| formula | space group | case | method | remark | result |
|---|---|---|---|---|---|
| ordered Hf0.5Zr0.5O2 | Pc, no. 7 | substitutional Ga impurity at the Hf site adjacent to a substitutional Ta impurity at the Hf site, polar orthorhombic phase, Hf and Zr in alternate (001) planes, charge -1, spin 1/2, about C1 symmetry, nucleus: Zr with 7 O at 2.08 to 2.29 Å, 3.39 Å from the atom with the most spin | r2SCAN on HSE06 geometries | hardly checked against measurements for such a metal; the isotropic part lacks core polarization; in a test radical the isotropic part was over 25% off the all-electron value | axial ⁹¹Zr hyperfine coupling b (A∥ = a + 2b) 0.73 MHz |
| 3C-gallium monophosphide | - | substitutional Cd impurity at the Ga site adjacent to a vacant P site, in its lowest form at each charge | DD-r2SCAN | not checked against measurements | lowest principal value of the elastic dipole (positive if it expands the crystal) (charge 0) -9.6 eV; middle principal value of the elastic dipole (positive if it expands the crystal) (charge 0) -3.3 eV; highest principal value of the elastic dipole (positive if it expands the crystal) (charge 0) -3.3 eV |
| atomic Cl adsorbed on Si-terminated C54-TiSi2(111) precovered with 1.7 C6H6 per nm² | - | 1.82 nm² cell | optB88-vdW//rev-vdW-DF2 | the same calculation in rev-vdW-DF2 missed its lab check on clean surfaces; the clean surface's cell may differ in width | change in adsorption energy from the clean surface (positive if weaker) -0.11 eV |
| β-trisilicon tetranitride | P63/m, no. 176 | substitutional Bi impurity at the Si site, charge -2, spin 1/2, about Cs symmetry, nucleus: Si with 4 N at 1.67 to 1.77 Å, 2.92 Å from the atom with the most spin, mean of 2 alike | r2SCAN on HSE06 geometries | - | net spin on the atom (in its Voronoi cell) 0.020 electrons |
| Ir adatom on Si-precovered (15.3 per nm²), Si-terminated IrSi(011) (axes b < a < c) | - | 1.57 nm² cell | rev-vdW-DF2 | this method missed its lab check on clean surfaces; the surface itself rearranges; an adsorbed state may be short-lived; the layer is metastable | formation energy (against Ir(s)) -1.06 eV; change in adsorption energy from the clean surface (positive if weaker) -2.26 eV |
| hydroxyl-terminated beta-Ga2O3 (010) surface carrying 5.8 OH/nm² at terminal sites and 5.8 OH/nm² at bridging sites | - | Ga atom (in CH3Ga; bonded to C, and to 4 O of the surface) of the adsorbed product of the step O-H* + O-GaMe2* → (O)2GaMe* + CH4 (earlier: GaMe3 binds at O-H and loses Me as CH4), coverage 0.73 per nm² | r2SCAN+rVV10 | the product may have lower forms | bond length Ga-C 1.95 Å; shortest bond length Ga-O (to the surface) 1.96 Å; longest bond length Ga-O (to the surface) 2.02 Å; height above the adsorbate-free surface's top heavy atom -0.3 Å |
| Si(100)(2×1) with H–Si–Si–H dimers after replacement of H by I to a coverage of 0.8 × 10¹⁴ atoms/cm² | - | recoil ejection of I from the surface, kick along the outward normal to the I atom, which has 1 I-Si bond to the surface and is outermost, 1.18 nm² cell at 0 K, one trajectory after a recoil of 4.331 eV | r2SCAN molecular dynamics | - | force pulling the I back (at 20.59 fs) 1.81 eV/Å; force pulling the I back (at 42.59 fs) 1.94 eV/Å; force pulling the I back (at 71.19 fs) 1.76 eV/Å; force pulling the I back (at 104.19 fs) 1.31 eV/Å; force pulling the I back (at 148.19 fs) 0.44 eV/Å |
| VN(001)/P4mm-PbTiO3(001)/VN(001) capacitor under short-circuit boundary conditions | - | 16 cation planes thick, ending in TiO2 below and PbO above, rock-salt VN strained to fit the film, abrupt single-domain model, polarized away from the top interface | r2SCAN+rVV10 | not checked against measurements; the electrode is strained by up to 5.3%; sensitive to the k-mesh; carriers spilled into the film in r2SCAN+rVV10, so barriers and fields reflect a pinned band edge, not the interface | electric displacement field in the film's middle 89.5 μC/cm² |
| theta-aluminum(III) oxide | - | substitutional Mg impurity at the Al site, charge +1, spin 1, on the Al site with 6 O at a mean 1.93 Å, about Cs symmetry, nucleus: O with 2 Al at 1.83 to 1.97 Å and 1 Mg at 2.11 Å, with the most spin, mean of 2 alike | DFT-HSE06 | - | principal ¹⁷O hyperfine value (smallest in size) 35.5 MHz; principal ¹⁷O hyperfine value (middle in size) 36.1 MHz; principal ¹⁷O hyperfine value (largest in size) -147 MHz; core-polarization part of the isotropic ¹⁷O hyperfine coupling 51.2 MHz |
| I transfer to the surface (SiH2I2* → SiH2I* + I*) on the Si-terminated NbSi2(10-12) slab with a preadsorbed F layer of 16.3 atoms nm⁻² | - | 1.53 nm² cell | harmonic transition-state theory on RPBE//rev-vdW-DF2 | the surface itself rearranges; it may split as it lands; the layer has a lower arrangement that the search missed; the layer rearranges into a higher form than its reference, and a lower one may exist; may include a further rebuilding of the surface; only an estimate, as no saddle converged; the reactant is unbound in this method, so this means little | log10 of the forward rate constant in s⁻¹ (200 °C) -17.0; log10 of the forward rate constant in s⁻¹ (300 °C) -11.8; log10 of the forward rate constant in s⁻¹ (400 °C) -8.0 |
| non-crystalline In-Ga oxide of metal composition In:Ga = 3:1 | - | O atom (neighbours Ga at 1.97 Å (which has 6 O), In at 2.10 Å (5 O), In at 2.19 Å (6 O), In at 2.29 Å (6 O)), defect-free, quenched sample 7, 1 eV broadening, energy scale calibrated to ZnO's measured peak | LAK with a full core hole on r2SCAN geometries | not checked against measurements; a learned potential made the glass | peak cross-section of the O K-edge absorption (1st of 2 peaks) 1.10 Mb; peak cross-section of the O K-edge absorption (2nd of 2 peaks) 0.95 Mb |
| amorphous In-Ga-Zn-O (In:Ga:Zn = 3:2:1) | - | O atom (neighbours Zn at 2.02 Å (which has 4 O), Zn at 2.08 Å (4 O), In at 2.13 Å (5 O), In at 2.44 Å (6 O), In at 2.45 Å (5 O); 2.45 Å from the defect) at interstitial H (charge -1; as H on metal; nearest metals In at 1.9 Å, In at 1.9 Å, Zn at 2.3 Å, In at 2.7 Å and Ga at 3.3 Å) | HSE06 on r2SCAN geometries | such values missed their lab check; a learned potential made the glass; usually not the lowest form at this charge | quadrupole coupling C_Q of ¹⁷O -1.29 MHz; field-gradient asymmetry η 0.43 |
| α-cristobalite SiO2(101) with 4.9 single silanols per nm² | - | surface O atom (bonded to H and Si, and to Ni of the adsorbate; donating an H bond to O; 0.3 Å below the adsorbate-free surface's top heavy atom) beside the adsorbed product of the step O-Ni(C5H5)* + HCOOH → O-Ni(O2CH)* + CpH (earlier: NiCp2 binds at O-H and loses Cp as CpH), coverage 0.61 per nm² | HSE06 ΔSCF on r2SCAN+rVV10 geometries | its lab check passed, but had no case like this; the product may have lower forms | core-level O 1s binding energy (from the vacuum level of the adsorbate-free surface, calibrated to one measured line) 539.40 eV; core-level O 1s binding-energy shift (relative to the substrate's own line) 1.45 eV |
| bare WC(0001), ending in W | - | ordered monolayer of the carboxylic acid C13H26O2 (R-COOH → RCOO* + ½ H2, R = dodecyl), 4.55 molecules per nm², 1 per cell | rev-vdW-DF2 | not checked against measurements; a carboxylate has bent over, and binds through its carbon too | reaction energy per molecule (from the uncoated surface and the gas, negative if favourable) -2.98 eV; reaction energy per area (from the uncoated surface and the gas, negative if favourable) -13.6 eV/nm² |
| a (111) superlattice of perovskite SrZrO3 and BaZrO3 | - | 1 and 1 cation planes in turn, stress-free, space group Pmn21, pseudocubic axes a ≤ b ≤ c | PBEsol on r2SCAN+rVV10 geometries | not checked against measurements | mean Born effective charge of Sr along a 2.50 e; mean Born effective charge of Sr along b 2.55 e; mean Born effective charge of Sr along c 2.55 e; mean Born effective charge of Ba along a 2.63 e; mean Born effective charge of Ba along b 2.73 e; mean Born effective charge of Ba along c 2.73 e |
| the first intermediate in the aqueous cleavage of the Si-O bond of Si(OH)2F-OH by water | - | 3 further explicit waters, in pure water, associative path; at this point: adduct | B3LYP-D4/C-PCM | - | Si-O distance (bond to the leaving group) 1.678 Å |
| amorphous Ga-Zn oxide (Ga:Zn = 1:1) | - | Ga atom (bonded to 4 O; 3.05 Å from the defect) at an O vacancy holding two H (charge +2; as one H on metal and a hydroxyl; the missing O was bonded to 1 Ga and 2 Zn; nearest metals Ga at 1.7 Å, Zn at 2.1 Å, Zn at 2.1 Å, Zn at 2.9 Å and Zn at 3.8 Å) | DFT-r2SCAN | such values missed their lab check; a learned potential made the glass | quadrupole coupling C_Q of ⁷¹Ga 11.4 MHz; field-gradient asymmetry η 0.35 |
| reaction of TaO(OH)2–OTaO(OH)2 (model compound for Ta2O5) with HF and the H3O⁺ ion that cleaves the Ta–O linkage in water | - | 3 further explicit waters, etchant at 1 mol/L, its parts already together, a path on which the metal first binds the new group | ωB97M-V/SMD//B3LYP-D4 | this method missed its lab check; includes the metal's uptake of water; the metal may hold too few waters; forms with a further bridge, which can be much lower, were left out | electronic energy of the reactant complex relative to the separated reactants -193.8 kJ/mol |
| interstitially incorporated Ge in amorphous Ta39Al14N47 | - | relaxed from the largest voids, mean over sites | PBEsol on r2SCAN geometries | the same calculation in r2SCAN missed its lab check; a learned potential made the glass; other atoms move most in some hops; some hops don't start from their lowest state; single hops understate the barrier to diffusion | barrier of the easiest single hop 1.02 eV; solution energy at the easiest hop's saddle (against bulk Ge) 2.90 eV |
| ordered In0.25Al0.75P | P-43m, no. 215 | substitutional Ir impurity at the In site, an ordered alloy | DD-RSH-CAM | - | emission width at 300 K (hole capture at charge -1) 0.29 eV |
| bare Al(111) | - | reaction N2H4 → NHNH2* + H* (dissociative adsorption), 1.10 nm² cell | transition-state theory on rev-vdW-DF2//r2SCAN+rVV10 | r2SCAN+rVV10 missed its lab check on barriers | log10 of the rate constant of crossing the barrier in s⁻¹ (from the adsorbed state, 300 °C) 6.0; log10 of the rate constant of crossing the barrier in s⁻¹ (from the adsorbed state, 400 °C) 6.9 |
| non-crystalline In-Ga oxide of metal composition In:Ga = 2:1 | - | O atom (neighbours Ga at 1.86 Å (which has 4 O), In at 2.17 Å (5 O), In at 2.22 Å (7 O), In at 2.41 Å (7 O)), defect-free, quenched sample 4 | DFT-r2SCAN | not checked against measurements; a learned potential made the glass | initial-state O 1s binding-energy shift (relative to its element's mean in the defect-free film) -0.12 eV |
| W on Si's site near the interface of Si4O5N2 on Si(001) | - | 1.4 Å into the amorphous Si4O5N2 from interface 2, at a site bonded to 1 N + 3 O | TASK | one site in one model; the same calculation in HSE06 missed its lab check | transition level above valence band of Si (+1/0) 0.35 eV |
| BSG dielectric containing four boron atoms per 15 silicon atoms (represented by Si30B8O72) | - | one H2O molecule, at one cell's bottleneck, in a ring of 6 Si, 4 B and 10 O atoms, centred 1.55 Å from the nearest atom of the undisturbed glass, closest contact H to O 1.86 Å | r2SCAN+rVV10 | not checked against measurements; the glass is a bond-switching model; a lower path may be missing | barrier to permeation (highest point of the easiest path through the glass, relative to the free gas) 0.10 eV; barrier to diffusion (highest point of the easiest path through the glass, relative to the lowest site) 0.95 eV; zero-point correction to the barrier to permeation 0.09 eV |
| amorphous In-Ga-Zn-O (In:Ga:Zn = 2:1:2) | - | O atom (bonded to 2 In and 2 Zn; 3.29 Å from the defect) at an O vacancy holding two H (charge +2; as one H on metal and a hydroxyl; the missing O was bonded to 2 In and 1 Zn; nearest metals In at 1.8 Å, Zn at 2.5 Å, Zn at 2.7 Å, In at 2.8 Å and Zn at 3.2 Å) | DFT-r2SCAN | such values missed their lab check; a learned potential made the glass; the structure isn't a minimum in HSE06; includes a lasting rearrangement of the glass; the sign means little, as η is near 1 | quadrupole coupling C_Q of ¹⁷O 2.82 MHz; field-gradient asymmetry η 0.99 |
| H-covered GaN(0001) | - | band of the Ga-H stretch of GaH bonded to three N (2 modes per cell) at the reacting site before the step H* + H* → H2(g) (at two neighbouring top atoms (Ga-H and Ga-H); with H on three top atoms in four), 1.0 nm² cell | r2SCAN+rVV10 | not checked against measurements | infrared intensity (per cell, field normal to the surface) 58 km/mol |
| reaction O2* → 2 O* on Ir(211) precovered with 1.6 hfac per nm² | - | 1.82 nm² cell, hfac: hexafluoroacetylacetonate | optB88-vdW//rev-vdW-DF2 | not checked against measurements | reaction energy (each species adsorbed separately) -1.99 eV |
| fluorinated monoclinic HfO2(-111), with 18.3 F per nm², then modified (O replaced by 2 F: 2.3 per nm²) | - | recoil ejection of HfF2 from the surface, kick along the outward normal to the group HfF2 as a whole, which has 5 Hf-F bonds to the surface and whose Hf lies 1.52 Å below the highest atom, 1.31 nm² cell at 0 K | r2SCAN+rVV10 on r2SCAN geometries | not checked against measurements | frozen-atom removal energy (to take neutral HfF2 far away with every atom frozen) 15.85 eV |
| decomposition of adsorbed CH3OH to adsorbed CH3 and adsorbed OH on Mo(110) with 6.2 preadsorbed I atoms per nm² | - | 1.12 nm² cell | optB88-vdW//rev-vdW-DF2 | the same calculation in rev-vdW-DF2 missed its lab check on clean surfaces' barriers; only an estimate, as no saddle converged | activation barrier from the adsorbed reactant 1.07 eV; reverse activation barrier from the separately adsorbed products 2.24 eV; energy of the transition state relative to the gas-phase reactant 0.49 eV; energy of the transition state less that on the clean surface, both relative to the gas 0.34 eV |
| one calcium atom on an unsupported GaS monolayer with one sulfur vacancy on the upper side | - | - | rev-vdW-DF2 on r2SCAN+rVV10 geometries | not checked against measurements | barrier to pass through the sheet from where it lands (from above) 1.92 eV; barrier to pass through the sheet from where it lands (from below) 1.95 eV |
| Ru replacing Si at the (211) twin in C11b-structured WSi2 | - | one solute atom per 0.85 nm² | DFT-PBEsol | not checked against measurements | Rice-Wang change in the work of separation per solute atom (negative if embrittling) (solute at its most stable site on either fracture surface) -0.05 eV |
| H transfer to the surface (SiHCl3* → SiCl3* + H*) on the Si-terminated Mo3Si(110) slab with a preadsorbed I layer of 5.9 atoms nm⁻² | - | 1.35 nm² cell | harmonic transition-state theory on RPBE//rev-vdW-DF2 | the barrier may be too high, as the path starts above the reactants' lowest state; the layer rearranges into a higher form than its reference, and a lower one may exist; may be too fast, as any rise to the separated fragments isn't counted | log10 of the reaction probability per collision from the gas (300 °C, if the layer doesn't block it) -29.7 |